Computed values

Task: estimate the PET-MAD-S 1.6 (machine-learned potential) result for Hg4CdMgS6 (Cm).
Answer: polycrystalline transverse sound velocity 1.550 km s⁻¹ and Debye temperature derived from elastic moduli 177.1 K

Q: What does HSE give for SnRuMg2 (P6_3/mmc) (remark: doubtful: it includes the strain energy of another functional's geometry)?
A: The ΔE_f is -0.2 eV atom⁻¹.

Q: What does DFT-LDA give for a (010) slab of Ru2Ag3LiO6 (C2/m) (8.9 Å thick film) (remark: doubtful: it includes the strain energy of another functional's geometry)?
A: The surface energy σ is 1.7 J m⁻².

Task: estimate the HSE result for GaZnAgTe3 (P1).
Answer: electron effective mass m* 0.10 m₀

Q: What does r²SCAN give for a (100) slab of Zn8Ir (I4/mmm) (12.2 Å thick film)?
A: The mean NN distance is 2.627 Å, the separation of the film's two opposite outermost atomic planes is 10.87 Å and the minimum distance between any two atoms is 2.576 Å.

Task: estimate the HSE result for Y-site La in Ru2YGeC (Cmcm) (dopant: La, 25%).
Answer: density of states N(E) averaged over approximately E_F ± 0.4 eV 0.409 states/eV per atom

Q: What does r²SCAN+D3(BJ)-ATM give for AgSbS (Pnma)?
A: The reciprocal of the direction-averaged inverse hole effective mass is 0.217 m₀.

Task: estimate the r²SCAN result for As substituting for Te (site 6 of 6) in Cd5Zn2STe6 (P1) (1 in 12).
Answer: lattice constant a 4.411 Å, lattice constant b 7.676 Å, unit-cell parameter c 13.48 Å, average distance from the impurity site to the 4 nearest atoms 2.511 Å and ΔV_atom/V_atom -1.843 %

Task: estimate the r²SCAN+SOC result for MAX-phase GaV2C.
Answer: theoretical band gap E_g 0.0 eV

Task: estimate the revTPSS result for Cr-site Cu in GaCr4W (F-43m) (site fraction 1/16) (remark: doubtful: it includes the strain energy of another functional's geometry).
Answer: substitution energy 1.2 eV

Q: What does r²SCAN give for a neutral Cd vacancy (site 2 of 3) in Cd5Rb2As4 (Cmcm) (44-site supercell)?
A: The average nearest-neighbor outward relaxation at the defect site is 0.036 Å and the largest displacement magnitude among host-lattice atoms is 1.820 Å.

Task: estimate the r²SCAN result for Zn-site Li in a sheet of In2ZnSe4 (site fraction 1/4).
Answer: lattice constant a 4.049 Å, z_max − z_min of the atomic positions 10.21 Å, average distance from the impurity site to the 3 nearest atoms 2.492 Å and relative variation of the area per atom -0.418 %

Q: What does GGA-PBEsol give for a neutral N vacancy (site 3 of 8) in Al4GaB3N8 (Cm) (32-site supercell)?
A: The net spin magnetisation per cell is 1 μ_B and the largest local magnetic moment (spin contribution) is 0.053 μ_B.

Q: What does HSE give for the (001) surface of Sr2Pb (Pnma) (15.1 Å film)?
A: The EA is 2.5 eV.

Q: What does HISS give for W4TaTi3 (Cmm2)?
A: The density of states N(E) averaged over approximately E_F ± 0.2 eV is 0.860 states/eV per atom.

Q: What does PBEsol+DMFT give for AuPd3Cr (C2/c) (remark: not the ground state)?
A: The theoretical band gap E_g is 0.0 eV.

Task: estimate the GGA-PBEsol result for VTi3C3 (Cmcm).
Answer: density of states N(E) averaged over approximately E_F ± 0.4 eV 0.455 states/eV per atom

Q: What does HSE give for LuSF (R-3m)?
A: The theoretical band gap E_g is 3.4 eV.

Task: estimate the HISS result for a (11-20) slab of Sn6Cu5Au (P-31m) (3.6 Å thick film).
Answer: workfunction 4.4 eV

Q: What does GGA-PBEsol give for As-site Se (site 7 of 8) in GaIn2BAs4 (Pm) (site fraction 1/16) (remark: doubtful)?
A: The substitution energy is -0.2 eV.

Q: What does PET-MAD-S 1.6 (machine-learned potential) give for VNb2Ta4C7 (R3m)?
A: The ΔE_f is -0.7 eV atom⁻¹.

Q: What does HISS give for the (11-20) surface of Y3ScC2Se2 (P3m1) (3.7 Å film)?
A: The EA is 2.1 eV.

Task: estimate the MN12-SX result for K4Tl3CsS4 (Pm).
Answer: E_onset (α = 10 μm⁻¹) 2.966 eV, R at 589 nm 19.10 %, index of refraction n for 589 nm light 2.553, k at 589 nm 0.001, index of refraction n for 193 nm light 1.051 and k at 193 nm 1.090

Q: What does vdW-DF-C09 give for neutral antisite Ge on the P sublattice in Co4Ca2Ge3P (P4mm) (40-site supercell)?
A: The density of states N(E) averaged over approximately E_F ± 0.4 eV is 0.631 states/eV per atom, the near-E_F spin polarization is 2.20 %, the net spin magnetisation per cell is 0.836 μ_B and the largest local magnetic moment (spin contribution) is 0.108 μ_B.